BrCs2N3 (I4/mmm) by G0W0 with the Bethe-Salpeter equation (from r2SCAN) -> calculated optical gap by G0W0 and the Bethe-Salpeter equation 4.85 eV, energy of the lowest direct exciton by G0W0 and the Bethe-Salpeter equation 4.85 eV, calculated binding energy of the exciton that the optical gap counts 1.97 eV
BeSiO3 (Aem2) by G0W0 with the Bethe-Salpeter equation (from r2SCAN) (remark: estimated for the indirect exciton, with the direct one at 8.49 eV) -> calculated optical gap by G0W0 and the Bethe-Salpeter equation 8.30 eV
magnesium fluosilicate (MgSiF6) (R-3) by G0W0 with the Bethe-Salpeter equation (from r2SCAN) -> calculated optical gap by G0W0 and the Bethe-Salpeter equation 11.85 eV, energy of the lowest direct exciton by G0W0 and the Bethe-Salpeter equation 11.85 eV, calculated binding energy of the exciton that the optical gap counts 1.84 eV
AsLa2LiO6 (R-3) by G0W0 with the Bethe-Salpeter equation (from r2SCAN) (remark: estimated for the indirect exciton, with the direct one at 6.82 eV) -> calculated optical gap by G0W0 and the Bethe-Salpeter equation 6.58 eV
BaGeN2 (Cmce) by G0W0 with the Wannier-Mott model (from r2SCAN) (remark: with the binding by the Wannier-Mott model) -> calculated optical gap by G0W0 and the Bethe-Salpeter equation 3.57 eV
MgNa3NbO5 (C2/m) by G0W0 with the Bethe-Salpeter equation (from r2SCAN) -> calculated optical gap by G0W0 and the Bethe-Salpeter equation 4.37 eV, energy of the lowest direct exciton by G0W0 and the Bethe-Salpeter equation 4.37 eV, calculated binding energy of the exciton that the optical gap counts 1.66 eV
BIN2Sr2 (P-6m2) by G0W0 with the Bethe-Salpeter equation (from r2SCAN) (remark: estimated for the indirect exciton, with the direct one at 3.96 eV) -> calculated optical gap by G0W0 and the Bethe-Salpeter equation 3.52 eV
BrH3Sr2 (P-3m1) by G0W0 with the Wannier-Mott model (from r2SCAN) (remark: with the Wannier-Mott model standing in for that equation) -> calculated optical gap by G0W0 and the Bethe-Salpeter equation 3.88 eV
actinium(III) fluoride (AcF3) (P63/mmc) by G0W0 with the Bethe-Salpeter equation (from r2SCAN) -> calculated optical gap by G0W0 and the Bethe-Salpeter equation 9.98 eV, energy of the lowest direct exciton by G0W0 and the Bethe-Salpeter equation 9.98 eV, calculated binding energy of the exciton that the optical gap counts 0.70 eV
okayamalite (B2Ca2O7Si) by G0W0 with the Bethe-Salpeter equation (from r2SCAN) (remark: estimated for the indirect exciton, with the direct one at 8.43 eV) -> calculated optical gap by G0W0 and the Bethe-Salpeter equation 8.27 eV
natisite-type lithium titanosilicate by G0W0 with the Bethe-Salpeter equation (from r2SCAN) (remark: estimated for the indirect exciton, with the direct one at 5.12 eV) -> calculated optical gap by G0W0 and the Bethe-Salpeter equation 4.77 eV
CsRbS (P4/nmm) by G0W0 with the Bethe-Salpeter equation (from r2SCAN) -> calculated optical gap by G0W0 and the Bethe-Salpeter equation 3.50 eV, energy of the lowest direct exciton by G0W0 and the Bethe-Salpeter equation 3.50 eV, calculated binding energy of the exciton that the optical gap counts 0.39 eV
BeC2N4Sr (I-42d) by G0W0 with the Bethe-Salpeter equation (from r2SCAN) (remark: estimated for the indirect exciton, with the direct one at 5.89 eV) -> calculated optical gap by G0W0 and the Bethe-Salpeter equation 5.76 eV
Na3Nb3O6(BO3)2 (Cc) by G0W0 with the Bethe-Salpeter equation (from r2SCAN) -> calculated optical gap by G0W0 and the Bethe-Salpeter equation 4.30 eV, energy of the lowest direct exciton by G0W0 and the Bethe-Salpeter equation 4.33 eV, calculated binding energy of the exciton that the optical gap counts 0.84 eV
AgScSeS (R3m) by G0W0 with the Wannier-Mott model (from r2SCAN) (remark: estimated for the indirect exciton, with the direct one at 3.01 eV, and with the binding by the Wannier-Mott model) -> calculated optical gap by G0W0 and the Bethe-Salpeter equation 2.27 eV
phenakite-type dilithium tetrafluoroberyllate by G0W0 with the Bethe-Salpeter equation (from r2SCAN) -> calculated optical gap by G0W0 and the Bethe-Salpeter equation 11.33 eV, energy of the lowest direct exciton by G0W0 and the Bethe-Salpeter equation 11.33 eV, calculated binding energy of the exciton that the optical gap counts 1.96 eV
AsCsMgO4 (P21/c) by G0W0 with the Bethe-Salpeter equation (from r2SCAN) -> calculated optical gap by G0W0 and the Bethe-Salpeter equation 6.14 eV, energy of the lowest direct exciton by G0W0 and the Bethe-Salpeter equation 6.21 eV, calculated binding energy of the exciton that the optical gap counts 1.16 eV
gallium metaphosphate (GaP3O9) (P-6c2) by G0W0 with the Bethe-Salpeter equation (from r2SCAN) (remark: estimated for the indirect exciton, with the direct one at 7.85 eV) -> calculated optical gap by G0W0 and the Bethe-Salpeter equation 7.56 eV
anhydrous calcium sulfate (CaSO4) (Cmce) by G0W0 with the Bethe-Salpeter equation (from r2SCAN) (remark: estimated for the indirect exciton, with the direct one at 9.00 eV) -> calculated optical gap by G0W0 and the Bethe-Salpeter equation 8.70 eV
Cl4MgN2Ti2 (C2/m) by G0W0 with the Bethe-Salpeter equation (from r2SCAN) -> calculated optical gap by G0W0 and the Bethe-Salpeter equation 2.85 eV, energy of the lowest direct exciton by G0W0 and the Bethe-Salpeter equation 2.92 eV, calculated binding energy of the exciton that the optical gap counts 1.01 eV
layered lithium cobalt dioxide by G0W0 with the Bethe-Salpeter equation (from r2SCAN) -> calculated optical gap by G0W0 and the Bethe-Salpeter equation 1.51 eV, energy of the lowest direct exciton by G0W0 and the Bethe-Salpeter equation 1.56 eV, calculated binding energy of the exciton that the optical gap counts 1.44 eV
Al2GeMgO6 (R3) by G0W0 with the Bethe-Salpeter equation (from r2SCAN) -> calculated optical gap by G0W0 and the Bethe-Salpeter equation 7.14 eV, energy of the lowest direct exciton by G0W0 and the Bethe-Salpeter equation 7.18 eV, calculated binding energy of the exciton that the optical gap counts 0.52 eV
K4S2Se (R-3m) by G0W0 with the Bethe-Salpeter equation (from r2SCAN) -> calculated optical gap by G0W0 and the Bethe-Salpeter equation 2.62 eV, energy of the lowest direct exciton by G0W0 and the Bethe-Salpeter equation 2.62 eV, calculated binding energy of the exciton that the optical gap counts 0.94 eV
Cs4O7P2 (C2/m) by G0W0 with the Bethe-Salpeter equation (from r2SCAN) -> calculated optical gap by G0W0 and the Bethe-Salpeter equation 6.83 eV, energy of the lowest direct exciton by G0W0 and the Bethe-Salpeter equation 6.83 eV, calculated binding energy of the exciton that the optical gap counts 0.87 eV